gaseous trimethoxy(propyl)silane (Si(nPr)(OMe)3), O atom (bonded to C and Si; one of 3 alike), gas phase, single molecule by r²SCAN+rVV10 -> O–C bond length 1.42 Å, O–Si bond length 1.63 Å
Ir(CH<sub>3</sub>)F<sub>5</sub>(ads) → IrF<sub>5</sub>(ads) + CH<sub>3</sub>(ads) on mixed-terminated (Al/Ir) IrAl(110) by optB88-vdW//rev-vdW-DF2 (remark: the same calculation in rev-vdW-DF2 missed its lab check; only an estimate, as no saddle converged) -> transition-state energy relative to the adsorbed reactant 1.13 eV
CH<sub>3</sub>* on CH<sub>3</sub>C-precovered Ir(111), 5.8 CH<sub>3</sub>C nm⁻², surface cell area 1.03 nm² by r²SCAN+rVV10//rev-vdW-DF2 (remark: the same calculation in rev-vdW-DF2 missed its lab check on clean surfaces) -> adsorption energy (negative values indicate binding) -2.04 eV, adsorption energy relative to that on the clean surface (positive = destabilized) 0.12 eV
hydroxylated monoclinic ZrO2(-111), with 4.5 bridging OH per nm², reaction RuCp2 → Ru(C5H5)* + C5H5* (RuCp2 = bis(cyclopentadienyl)ruthenium), 1.33 nm² cell, gas at 10 Pa by transition-state theory on rev-vdW-DF2//r²SCAN+rVV10 (remark: this method missed its lab check on sticking probabilities; the saddle may be that of another motion; with estimated vibrations) -> log10 of the forward rate constant from the adsorbed state (s⁻¹) at 250 °C -8.3
GaN (gallium nitride), complex formed by a Mn-for-Ga substitution and a vacancy on the Ga sublattice, μ<sub>tot</sub>(q = +1) = 4 μB, μ<sub>tot</sub>(q = 0) = 5 μB by hybrid DFT (HSE06) (remark: the spin is unsure; a lower electronic state was found; such values missed their lab check) -> 0 K emission peak width (FWHM) for capture of a CBM electron by the +1 charge state 0.53 eV
dehydrated a-SiO<sub>2</sub> surface carrying free OH groups (1.4 per nm²) alongside strained, exposed Si atoms, O atom (in C2H3O2; bonded to C) of reacted acetic acid (split into C2H3O2 (on Si) and H (on O)), adsorbed at a surface density of 0.69 × 10¹⁴ per cm² by r²SCAN on r²SCAN+rVV10 geometries (remark: one small patch, and a learned potential made the glass; the surface is metastable, as it has a lower form; other products may be lower) -> ground-state Bader charge of O -1.20 e, Bader charge on O in the core-hole state, including the charge of the hole -0.67 e, adsorbate's uptake of Bader electrons in response to core ionisation (overstates the charge transfer) 0.09
SiO2 on Si(110), Si atom (bonded to 4 O at 1.60 to 1.62 Å; 3.9 Å into the amorphous SiO2 from the interface) in a stack by r²SCAN ΔSCF on HSE06 geometries (remark: atoms' shifts narrowly missed their lab check; one small model of the interface; the frozen core made Si's shifts 12% too large in test molecules; includes this model's interface dipole) -> Si 2p chemical shift from the average binding energy in the bulk-like region of the elemental Si 3.85 eV
ordered Hf<sub>0.5</sub>Zr<sub>0.5</sub>O<sub>2</sub> (space group Pc), H interstitial, μ<sub>tot</sub>(q = 0) = 1 μB, μ<sub>tot</sub>(q = -1) = 0 μB by DFT (r2SCAN) (remark: one charge is never the lowest (negative U); such energies were too low in their lab check) -> vertical photoionisation energy for electron release from charge state -1 4.29 eV
amorphous mixed oxide of indium, gallium and zinc in the atomic proportions 1:1:2, O atom (bonded to 1 In and 2 Zn; 3.11 Å from the defect) at an O vacancy holding one H (charge +1; as H on metal; the missing O was bonded to 1 In and 3 Zn; nearest metals Zn at 1.8 Å, In at 2.1 Å, Zn at 2.3 Å, Zn at 2.5 Å and Zn at 3.6 Å) by DFT (r2SCAN) (remark: not checked against measurements; a learned potential made the glass; without the cell's charged background, about 0.2 eV higher per unit of positive charge; with the core hole its sign may differ) -> initial-state contribution to the O 1s binding energy shift from the average over O atoms in the defect-free film -0.55 eV, O 1s binding energy shift in the initial-state approximation, relative to the same atom without the defect 0.10 eV
bare tungsten(110), reaction [C2H5O]* + HfCp(NMe2)3 → NMe2* + [C2H5O]Hf(C5H5)(NMe2)2 (HfCp(NMe2)3 = (cyclopentadienyl)tris(dimethylamido)hafnium) at a full inhibitor layer of ethanol (bound by EtOH → C2H5O* + ½ H2; 6.7 per nm²), lateral cell area 1.48 nm², under 10 Pa of gas by transition-state theory on optB88-vdW//r²SCAN+rVV10 (remark: not checked against measurements; an inhibitor lifts off the surface, over an unknown barrier; from a constrained structure, not a true saddle; the final products' energy is unknown; with estimated vibrations) -> common logarithm of the net per-site reaction rate in s⁻¹ at 150 °C, competition from other reactions ignored -52.6, common logarithm of the net per-site reaction rate in s⁻¹ at 250 °C, competition from other reactions ignored -43.9, common logarithm of the net per-site reaction rate in s⁻¹ at 350 °C, competition from other reactions ignored -38.0
amorphous phase of InGaZnO<sub>4</sub> (270 K/ps quench), O atom (bonded to 3 In and 1 Ga; 2.65 Å from the defect) at an O vacancy holding one H (charge -1; as H on metal; the missing O was bonded to 1 In, 1 Ga and 1 Zn; nearest metals Zn at 1.6 Å, In at 2.0 Å, Ga at 2.5 Å, Zn at 3.1 Å and Zn at 3.5 Å) by DFT (r2SCAN) (remark: not checked against measurements; a learned potential made the glass; it may ionize in a larger cell; metals trap two of the electrons, and in HSE06 such forms are almost never as stable as charge +1; includes a lasting rearrangement of the glass; without the cell's charged background, about 0.2 eV higher per unit of positive charge; with the core hole its sign may differ) -> initial-state contribution to the O 1s binding energy shift from the average over O atoms in the defect-free film 0.54 eV, O 1s binding energy shift in the initial-state approximation, relative to the same atom without the defect 0.22 eV
amorphous Ga-Zn-O with Ga:Zn = 1:5, Zn atom (bonded to 4 O; 2.41 Å from the defect) at interstitial H (charge -1; as a hydroxyl; nearest metals Zn at 2.4 Å, Zn at 2.4 Å, Zn at 2.4 Å, Ga at 2.9 Å and Zn at 2.9 Å) by DFT (r2SCAN) (remark: not checked against measurements; a learned potential made the glass; metals trap two of the electrons, and in HSE06 such forms are almost never as stable as charge +1; without the cell's charged background, about 0.2 eV higher per unit of positive charge; with the core hole its sign may differ) -> initial-state contribution to the Zn 1s binding energy shift from the average over Zn atoms in the defect-free film 0.03 eV, Zn 1s binding energy shift in the initial-state approximation, relative to the same atom without the defect 0.18 eV
N impurity at the Σ9 (114)[1-10] symmetric tilt grain boundary in face-centered cubic Cu, A = 1.08 nm² per solute by DFT (PBEsol) (remark: only its sign in r2SCAN was checked against measurements; the fracture surfaces are metastable) -> Rice-Wang change in work of separation per solute atom, solute at its most stable site on either fracture surface (negative if embrittling) -1.09 eV
cristobalite-like GeSe<sub>2</sub> (space group I-42d), Ti-for-Ge substitution by G0W0@r²SCAN + r²SCAN+rVV10 relaxation energies (remark: less sure for a partly filled d or f shell; a charge may not be stable; not converged with the cell's size; not checked against measurements) -> trap level E<sub>t</sub> − E<sub>v</sub> (0/-1) 1.92 eV
Cl-terminated Si(100)-(2×1) (one Cl per dimer atom), recoil ejection of SiCl from the surface, COM kick to SiCl along the outward normal, 3 Si-Si bonds to slab, group's Si at depth 1.94 Å from topmost atom, A<sub>cell</sub> = 1.18 nm², T = 0 K by RPBE on r²SCAN geometries (remark: the same calculation in r2SCAN missed its lab check on differences between elements' cohesive energies) -> energy cost of removing a neutral SiCl group with both fragment and surface held rigid 5.38 eV
non-crystalline Al<sub>2</sub>O<sub>3</sub> with 7.2 surface OH groups per square nanometer, MoOCl4 adsorbed on a full inhibitor layer of acetylacetone (enol) (bound by Hacac + OH* → C5H7O2* + H2O; 3.6 per nm²), less one molecule per cell,, 1.11 nm² supercell by transition-state theory on optB88-vdW//r²SCAN+rVV10 (remark: not checked against measurements; a better pose may have been missed; one patch of a glass that a learned potential made; the slab has a lower form; with estimated vibrations) -> Arrhenius activation energy E<sub>a</sub>,des for desorption of the intact molecule, T = 400 °C 0.79 eV, log10(k<sub>des</sub>/s⁻¹) for molecular desorption at 250 °C 9.0, log10(k<sub>des</sub>/s⁻¹) for molecular desorption at 400 °C 10.7, log10(k<sub>des</sub>/s⁻¹) for molecular desorption at 550 °C 11.7